Calculated properties

compound & symmetry & system & theory & remark & result \\
\hline
diamond cubic Si & Fd-3m & S on Si's site next to Te on Si's site, charge +1, spin 1/2, about Cs symmetry, nucleus: Si with 4 Si at 2.35 to 2.37 Å, 3.75 Å from the atom with the most spin, mean of 2 alike & DD-PBE0 on HSE06 geometries & probably depends on the cell's size; sensitive to the k-mesh & spin-up minus spin-down electron count in the atom's Voronoi cell 0.013 electrons \\
SiHCl$_{3}$ adsorbed on a silicon-terminated NbSi$_{2}$(10$\bar{1}$2) slab precovered with 11.7 fluorine atoms per nm² & - & supercell area of 1.53 nm² & RPBE//rev-vdW-DF2 & the same calculation in rev-vdW-DF2 missed its lab check on clean surfaces; the surface itself rearranges; the layer rearranges into a lower form than its reference; an adsorbed state may be short-lived; may include a further rebuilding of the surface & adsorption energy relative to that on the clean surface (positive = destabilized) 0.01 eV \\
Al(C2H5)Cp adsorbed on Al/Cu-terminated η2-CuAl(001) (axes b < c < a) & - & - & RPBE//rev-vdW-DF2 & the same calculation in rev-vdW-DF2 missed its lab check & E$_{f}$ [reference phases: Al(s), CH$_{4}$(g), H$_{2}$(g)] 8.23 eV \\
CF on hydroxylated anatase TiO$_{2}$(001) with 4.7 terminal OH per nm² & - & coverage 0.78 per nm², reacted: split into CO (with O from the surface, unbound) and F (on Ti), 1 C-F bond opened & r2SCAN+rVV10 & not checked against measurements; electrons probably enter the slab's conduction band, so it's sensitive to the cell and method; the real surface's reconstruction is left out; other products may be lower & adsorption energy with surface reaction, referenced to the gas-phase molecule (exothermic negative) -4.34 eV \\
niobium & Im$\bar{3}$m, no. 229 & dissolved Li & RPBE on r2SCAN geometries & the same calculation in r2SCAN missed its lab check on differences between solutes & equilibrium activation enthalpy of vacancy-assisted diffusion, with its most stable site as the zero of energy 3.00 eV \\
amorphous InGaZnO$_{4}$ with 6.9 OH/nm² & - & band of the In-O stretch of O bonded to Ga, In and Sn (mixed with the Sn-O stretch of O bonded to Ga, In and Sn; one mode per cell) at the reacting site before the step O-SnMe3* + H2O → O-SnMe2(OH)* + CH4 (earlier: SnMe4 binds at O-H and loses Me as CH4), 1.2 nm² surface cell & rev-vdW-DF2 & not checked against measurements; one small patch, and a learned potential made the glass & infrared band strength per cell for out-of-plane polarisation 3.0 km/mol \\
monoclinic hafnium oxide & - & complex of an Al atom occupying a Hf lattice site and a La atom occupying a Hf lattice site, charge -2, atom: Al with 6 O at 1.83 to 2.15 Å, part of the defect & PBEsol ΔSCF on r2SCAN geometries & such values missed their lab check, which had only other elements & Al 2p binding energy minus that of aluminum substituting for hafnium in charge state -1 -0.45 eV \\
H_i near the Si$_{3}$N$_{4}$/Al$_{0.25}$Ga$_{0.75}$N interfaces (polar faces of Al$_{0.25}$Ga$_{0.75}$N) & - & a-Si$_{3}$N$_{4}$ on N-face Al$_{0.25}$Ga$_{0.75}$N(000$\bar{1}$), interface 2, 0.1 Å into the Si$_{3}$N$_{4}$, q = +1: bonded to 1 N, q = -1: bonded to 1 Si & HISS & one site in one model; one charge is only metastable; the H stays a proton, with its electrons on the stack's own atoms; the same calculation in HSE06 missed its lab check & +1/0 trap level above the Al$_{0.25}$Ga$_{0.75}$N valence band edge 5.58 eV \\